Simulation summary

Al5PAs3Sb in R3m | HISS+SOC | calculated bandgap 1.02 eV